First-principles data

According to r2SCAN+rVV10, Sr4SbP2 in I-42d has a colour parameter L* of 55, a CIELAB a* of -2, a CIELAB yellow-blue coordinate b* of -18 and a CIELAB chroma C* of 18.

According to r²SCAN, La4PdGe2 in I-42d has a colour parameter L* of 76, a CIELAB a* of 1, a CIELAB yellow-blue coordinate b* of 2 and a CIELAB chroma C* of 3.

At the r²SCAN level, CaZn3 in Pnma shows a colour parameter L* of 83, a CIELAB a* of 3, a CIELAB yellow-blue coordinate b* of 0.00 and a CIELAB chroma C* of 3.

According to r²SCAN, HfCu6Zn6 in Immm has a colour parameter L* of 86, a CIELAB a* of -1, a CIELAB yellow-blue coordinate b* of 13 and a CIELAB chroma C* of 13.

According to r²SCAN, La2IrCu in Amm2 has a colour parameter L* of 78, a CIELAB a* of 3, a CIELAB yellow-blue coordinate b* of 2 and a CIELAB chroma C* of 3.

At the r²SCAN level, MgGaN in P4/nmm shows a colour parameter L* of 82, a CIELAB a* of -1, a CIELAB yellow-blue coordinate b* of 20 and a CIELAB chroma C* of 20.

According to r²SCAN, CaAl in Cmcm has a colour parameter L* of 80, a CIELAB a* of 1, a CIELAB yellow-blue coordinate b* of 3 and a CIELAB chroma C* of 3.

At the r²SCAN level, ZrAuZnSn in Pmmm shows a colour parameter L* of 78, a CIELAB a* of -4, a CIELAB yellow-blue coordinate b* of 1 and a CIELAB chroma C* of 4.

At the r²SCAN level, Sc4Bi2AsSe in P2/m shows a colour parameter L* of 70, a CIELAB a* of -2, a CIELAB yellow-blue coordinate b* of -3 and a CIELAB chroma C* of 4.

According to r²SCAN, BaPd8P4 in I4/m has a colour parameter L* of 79, a CIELAB a* of -1, a CIELAB yellow-blue coordinate b* of 15 and a CIELAB chroma C* of 15.

According to r²SCAN, ZrPdCuSi2 in I-4m2 has a colour parameter L* of 77, a CIELAB a* of 0.00, a CIELAB yellow-blue coordinate b* of 1 and a CIELAB chroma C* of 1.

At the r2SCAN+U level, Ca2CoO4 in Immm shows a colour parameter L* of 57, a CIELAB a* of -1, a CIELAB yellow-blue coordinate b* of 6 and a CIELAB chroma C* of 6.

According to r²SCAN, SrRh2Sb2 in I4/mmm has a colour parameter L* of 73, a CIELAB a* of 1, a CIELAB yellow-blue coordinate b* of 6 and a CIELAB chroma C* of 6.

At the r²SCAN level, RhZn15 in P-6m2 shows a colour parameter L* of 85, a CIELAB a* of 0.00, a CIELAB yellow-blue coordinate b* of -3 and a CIELAB chroma C* of 3.

At the r2SCAN+rVV10 level, La8Ir3PtTe4 in R-3m shows a colour parameter L* of 66, a CIELAB a* of -1, a CIELAB yellow-blue coordinate b* of -9 and a CIELAB chroma C* of 9.

According to r²SCAN, Rh5Ga2Al in Pbam has a colour parameter L* of 83, a CIELAB a* of -1, a CIELAB yellow-blue coordinate b* of 2 and a CIELAB chroma C* of 2.